Simulation summary

aluminum nitride (space group P6₃mc), H interstitial at the (a+c)-type threading dislocation of mixed character, Burgers vector b = 1/3⟨11-23⟩, ξ ∥ [0001], glide plane (1-100), most stable core structure found, defect spacing of 10.0 Å along the dislocation line
functional: r2SCAN meta-GGA
nearest-neighbor distance of H at the dislocation core, charge state +1: 1.01 Å
Loewdin partial charge of the hydrogen atom at the dislocation core, for overall defect charge +1: 0.28 e
lowest-energy site to core center distance (q = +1): 3.4 Å
excess Voronoi volume, in the undecorated dislocation core, of the lowest-energy site for defect charge +1: -3.3 %

aluminum antimonide (space group F-43m), H_i at the 30° Sb-core Shockley partial, Burgers vector 1/6⟨112⟩, line along ⟨110⟩, glide plane (111), core structure: glide set, with its core atoms paired along the line, one defect per 17.5 Å of line
functional: r2SCAN meta-GGA
nearest-neighbor distance of H at the dislocation core, charge state -1: 1.72 Å
Loewdin partial charge of the hydrogen atom at the dislocation core, for overall defect charge -1: -0.07 e
lowest-energy site to core center distance (q = -1): 1.0 Å
excess Voronoi volume, in the undecorated dislocation core, of the lowest-energy site for defect charge -1: 5.0 %